{"formula": "MnCoGe", "sg": "P63mc", "xc": "r²SCAN", "mass density [g cm⁻³]": 8.05, "E_hull (compound itself excluded from the hull) [meV per atom]": 66, "cohesive energy (E_coh) [eV atom⁻¹]": 4.12, "DOS at the Fermi level [per eV per atom]": 0.35}
{"formula": "Cs3AuC4", "sg": "I-4m2", "xc": "HSE06", "mean atomic volume [A^3/atom]": 31.7}
{"formula": "Pd5Bi", "sg": "Cmme", "xc": "r²SCAN", "mass density [g cm⁻³]": 12.52, "cohesive energy (E_coh) [eV atom⁻¹]": 3.98, "DOS at the Fermi level [per eV per atom]": 0.56}
{"formula": "Li2Mg4NiMnO8", "sg": "I4/mmm", "xc": "r2SCAN+rVV10", "calculated band gap [eV]": 0.07}
{"formula": "LuHfTaO6", "sg": "Pc", "xc": "r²SCAN", "mass density [g cm⁻³]": 9.94, "E_hull (compound itself excluded from the hull) [meV per atom]": 32, "cohesive energy (E_coh) [eV atom⁻¹]": 7.55}
{"formula": "RbLaOsO4", "sg": "P4/nmm", "xc": "r²SCAN", "mean atomic volume [A^3/atom]": 15.4}
{"formula": "YRh8", "sg": "I4/mmm", "xc": "PBE", "K_0 [GPa]": 195}
{"formula": "Cs2KCeI6", "sg": "Fm-3m", "xc": "r2SCAN+U", "remark": "the magnetic order is undecided", "maximum local magnetic moment [μB]": 1.02, "spontaneous magnetization [T]": 0.02, "ferromagnetic stabilization energy relative to the lowest competing magnetic order [meV per magnetic atom]": 0.0}
{"formula": "Re3Te2S2Cl", "sg": "P-1", "xc": "r2SCAN+rVV10", "exfoliation energy [meV/Å^2]": 20.4}
{"formula": "Cs2PbO3", "sg": "Cmcm", "xc": "DD-r2SCANH with spin-orbit coupling", "DD-r²SCANH direct–fundamental gap difference E_g,dir − E_g [eV]": 0.00}
{"formula": "Cs2SnI2Cl2", "sg": "Fmm2", "xc": "r2SCAN+rVV10", "formation energy per atom [eV atom⁻¹]": -1.60}
{"formula": "NaFe2O3", "sg": "P-1", "xc": "r²SCAN", "net spin moment [μB/atom]": 0.00}
{"formula": "NaAg(OH)2", "sg": "C2/m", "xc": "HSE06", "net spin moment [μB/atom]": 0.00}
{"formula": "NiMnI4", "sg": "R-3m", "xc": "spin-polarised G0W0 from HSE06", "energy of the lowest unoccupied d state relative to the CBM (G0W0 on HSE06) [eV]": 0.00}
{"formula": "LaOsGe", "sg": "P4/nmm", "xc": "PBE", "mass density [g cm⁻³]": 9.90, "E_hull (compound itself excluded from the hull) [meV per atom]": 92, "cohesive energy (E_coh) [eV atom⁻¹]": 5.93, "DOS at the Fermi level [per eV per atom]": 0.84}
{"formula": "Cs2HgZnCl6", "sg": "Fm-3m", "xc": "r2SCAN+rVV10", "net spin moment [μB/atom]": 0.00}